Calculated properties

DFT (LDA) run on Zr2ZnIn (Cmmm) finished: density of states within about 0.2 eV of the Fermi level = 0.705 states/eV per atom, mean Fermi velocity = 3.660 10⁵ m/s
vdW-DF-cx run on tetragonal Rh5Cu (#123) finished: density of states within about 0.2 eV of the Fermi level = 1.327 states/eV per atom
DFT-PBEsol run on Mg3BeAs2O (P4/mmm) finished: density of states within about 0.2 eV of the Fermi level = 0.115 states/eV per atom
vdW-DF2 run on CdI2-type titanium ditelluride, on the lattice of TaTe2 finished: density of states within about 0.2 eV of the Fermi level = 0.525 states/eV per atom, mean Fermi velocity = 2.940 10⁵ m/s
DFT-HSE06 run on hexagonal Sc3Pd2Ga3Si (#189), on the lattice of Sc3Pd2Al3Si (remark: doubtful) finished: density of states within about 0.2 eV of the Fermi level = 0.220 states/eV per atom
rev-vdW-DF2 run on Ti4IrZn3 (P4/mmm), on the lattice of Sc4IrZn3 finished: density of states within about 0.2 eV of the Fermi level = 1.010 states/eV per atom
LDA (VWN)+SOC run on hcp Ru (P63/mmc), -2% uniaxial strain along [1-100] finished: density of states within about 0.2 eV of the Fermi level = 0.798 states/eV per atom, mean Fermi velocity = 6.555 10⁵ m/s
HSE06+D3(BJ) run on triclinic LiS8 (#2), at 4.5 GPa finished: density of states within about 0.2 eV of the Fermi level = 0.181 states/eV per atom
DFT (LDA) run on rhombohedral CoPdNi2 (#160), -1.2% biaxial strain in the (0001) plane finished: density of states within about 0.2 eV of the Fermi level = 1.328 states/eV per atom, mean Fermi velocity = 2.706 10⁵ m/s, spin polarisation near the Fermi level = -70.72 %, largest spin moment on one atom = 1.714 μB
DFT-HSE06 run on tetragonal SrMg2Y (#123) finished: density of states within about 0.2 eV of the Fermi level = 0.849 states/eV per atom, mean Fermi velocity = 3.836 10⁵ m/s
DFT-PBEsol run on orthorhombic CGeSi6 (#38) finished: density of states within about 0.2 eV of the Fermi level = 0.125 states/eV per atom
vdW-DF-cx run on trigonal TaSi4C5 (#156) finished: density of states within about 0.2 eV of the Fermi level = 0.284 states/eV per atom
DFT-PBEsol run on rhombohedral Si4GeSn3 (#160), +2% biaxial strain in the (0001) plane, other dimensions held finished: density of states within about 0.2 eV of the Fermi level = 0.168 states/eV per atom, mean in-plane stress, positive in tension = 2.541 GPa
DFT-PBEsol run on tetragonal Mg2LaZn4 (#139) finished: density of states within about 0.2 eV of the Fermi level = 0.442 states/eV per atom, elastic constant C11 = 124.0 GPa, elastic constant C12 = 40.98 GPa, elastic constant C13 = 35.83 GPa, elastic constant C33 = 85.44 GPa, elastic constant C44 = -10.43 GPa
mBEEF run on hexagonal Ti2WCu6 (#191) finished: density of states within about 0.2 eV of the Fermi level = 0.362 states/eV per atom
DFT-HSE06 run on cubic Ag3Ga (#221), +1.6% biaxial strain in the (111) plane finished: density of states within about 0.2 eV of the Fermi level = 0.286 states/eV per atom, mean Fermi velocity = 12.60 10⁵ m/s, energy relative to the unstrained cell = 4.073 meV/atom, mean in-plane stress, positive in tension = 2.300 GPa
optB88-vdW run on rhombohedral Zr2PdAl3 (#166), +3% uniaxial strain along [1-100] finished: density of states within about 0.2 eV of the Fermi level = 1.036 states/eV per atom, energy relative to the unstrained cell = 8.322 meV/atom, uniaxial stress, positive in tension = 4.965 GPa
PBEsol+SOC run on orthorhombic La2InGa3Al4 (#38), -1.6% uniaxial strain along [001] finished: density of states within about 0.2 eV of the Fermi level = 0.517 states/eV per atom
HSE03 run on NiCu8 (I4/mmm) finished: density of states within about 0.2 eV of the Fermi level = 0.252 states/eV per atom
OFR2 run on orthorhombic NbVN2 (#44) finished: density of states within about 0.2 eV of the Fermi level = 0.133 states/eV per atom
r2SCAN-L run on tetragonal AgAl (#141), on the lattice of AgIn finished: density of states within about 0.2 eV of the Fermi level = 0.399 states/eV per atom
DFT (LDA) run on orthorhombic PdSbAs (#31), +1.6% biaxial strain in the (001) plane finished: density of states within about 0.2 eV of the Fermi level = 0.386 states/eV per atom, energy relative to the unstrained cell = 6.477 meV/atom, mean in-plane stress, positive in tension = 3.151 GPa
DFT-r2SCAN run on tetragonal Mg2LaPtGa (#107) finished: density of states within about 0.2 eV of the Fermi level = 0.640 states/eV per atom, Drude plasma energy (mean over directions) = 4.994 eV, Drude plasma energy (in the basal plane) = 5.227 eV, Drude plasma energy (along c) = 4.491 eV, resistivity times mean free path, ρλ (mean over directions) = 12.01 10⁻¹⁶ Ω m², resistivity times mean free path, ρλ (in the basal plane) = 10.49 10⁻¹⁶ Ω m²
DFT-r2SCAN run on Ti2W (I4/mmm), +1.5% biaxial strain in the (001) plane finished: density of states within about 0.2 eV of the Fermi level = 1.673 states/eV per atom, mean Fermi velocity = 2.593 10⁵ m/s, energy relative to the unstrained cell = 4.787 meV/atom, mean in-plane stress, positive in tension = 2.597 GPa
rVV10 run on trigonal SnWSSe3 (#156), on the lattice of TiWSSe3 finished: density of states within about 0.2 eV of the Fermi level = 0.323 states/eV per atom
rSCAN run on cubic Nb2TiMo (#225) finished: density of states within about 0.2 eV of the Fermi level = 1.471 states/eV per atom, mean Fermi velocity = 4.452 10⁵ m/s
DFT-HSE06 run on Mg3ZrIr4 (Im-3m) finished: density of states within about 0.2 eV of the Fermi level = 0.232 states/eV per atom
DFT (LDA) run on tetragonal W2Ni (#140) finished: density of states within about 0.2 eV of the Fermi level = 1.026 states/eV per atom
DFT-PBEsol run on trigonal CaMgPd2Si2 (#164) finished: density of states within about 0.2 eV of the Fermi level = 0.420 states/eV per atom, shear modulus (Hill average) = 41.85 GPa, Young's modulus (Hill average) = 108.2 GPa, elastic constant C11 = 192.3 GPa, elastic constant C12 = 79.63 GPa, elastic constant C13 = 44.02 GPa
DFT-HSE06 run on tetragonal CaLiBi (#139) finished: density of states within about 0.2 eV of the Fermi level = 0.176 states/eV per atom, shear modulus (Hill average) = 16.78 GPa, Young's modulus (Hill average) = 42.97 GPa, elastic constant C11 = 57.85 GPa, elastic constant C12 = 31.74 GPa, elastic constant C13 = 9.66 GPa
optB88-vdW run on orthorhombic YPd (#63) finished: density of states within about 0.2 eV of the Fermi level = 0.678 states/eV per atom, mean Fermi velocity = 4.654 10⁵ m/s
DFT (LDA) run on cubic PtPdAl2 (#225) finished: density of states within about 0.2 eV of the Fermi level = 0.314 states/eV per atom, mean Fermi velocity = 10.08 10⁵ m/s